2H-tantalum(IV) sulfide, Bi_Ta, doped with 5.56% bismuth
functional: rVV10
remark: doubtful: the cells may differ in a second way, such as a distortion that only some of them made, so their differences needn't come from the stated change
density of electronic states g(E) within roughly 0.4 eV on either side of the Fermi level: 0.573 states/eV per atom

ZrNi4Ag in F-43m
functional: vdW-DF-C09
density of electronic states g(E) within roughly 0.4 eV on either side of the Fermi level: 0.778 states/eV per atom

Au1 Ba1 Sn1 in Imm2, neutral O_i, supercell size: 24 atoms
functional: DFT (PBEsol)
density of electronic states g(E) within roughly 0.4 eV on either side of the Fermi level: 0.309 states/eV per atom

IrPd3 in I4/mmm
functional: DFT-LDA
density of electronic states g(E) within roughly 0.4 eV on either side of the Fermi level: 1.406 states/eV per atom

Cd4 Sc6 Si1 Zn1 in Amm2
functional: HSE06 hybrid DFT
density of electronic states g(E) within roughly 0.4 eV on either side of the Fermi level: 0.531 states/eV per atom
formation energy referenced to the Cmmm phases of Sc6Zn5Si and Sc6Cd5Si: 16.88 meV per atom

La1 Pt2 Zn2 in P2/m
functional: AM05
density of electronic states g(E) within roughly 0.4 eV on either side of the Fermi level: 0.477 states/eV per atom

Ca1 Ga1 Pd6 Sr1 in Cm
functional: HSE06 hybrid DFT
density of electronic states g(E) within roughly 0.4 eV on either side of the Fermi level: 0.251 states/eV per atom
formation energy referenced to the C2/m phases of Ca2Pd6Ga and Sr2Pd6Ga: 2.971 meV per atom

Co5 Rh1 Ti4 Zr2 in I4/mmm
functional: HSE12
density of electronic states g(E) within roughly 0.4 eV on either side of the Fermi level: 0.419 states/eV per atom

Pd1 Ta3 in Pm-3n, neutral C_i, supercell size: 32 atoms
functional: DFT (PBEsol)
density of electronic states g(E) within roughly 0.4 eV on either side of the Fermi level: 0.895 states/eV per atom

Cr1 Mo3 in Pm-3n, Mn_Cr, substitution level 1/8
functional: r2SCAN meta-GGA
remark: doubtful
density of electronic states g(E) within roughly 0.4 eV on either side of the Fermi level: 0.728 states/eV per atom
spin polarization ratio near the Fermi energy: 4.35 %
total spin moment per cell: 0.222 μB
maximum atom-resolved spin moment: 3.010 μB

Mg6Pd5Sn in Immm
functional: HSE06 hybrid DFT
density of electronic states g(E) within roughly 0.4 eV on either side of the Fermi level: 0.272 states/eV per atom

PtTe5 in P2/m
functional: r²SCAN+rVV10
density of electronic states g(E) within roughly 0.4 eV on either side of the Fermi level: 0.279 states/eV per atom

As6 Mg4 Rh7 in Im-3m, Zn_Mg, substitution level 1/8
functional: DFT (PBEsol)
density of electronic states g(E) within roughly 0.4 eV on either side of the Fermi level: 0.353 states/eV per atom

Ag5 Al9 Ca6 Pd1 in Cm, two solute atoms near each other
functional: r2SCAN meta-GGA
density of electronic states g(E) within roughly 0.4 eV on either side of the Fermi level: 0.418 states/eV per atom

Pt5Al in C2/m
functional: r²SCAN+SOC
density of electronic states g(E) within roughly 0.4 eV on either side of the Fermi level: 0.714 states/eV per atom

Nb1 V2 in P6_3/mmc
functional: r2SCAN meta-GGA
density of electronic states g(E) within roughly 0.4 eV on either side of the Fermi level: 1.009 states/eV per atom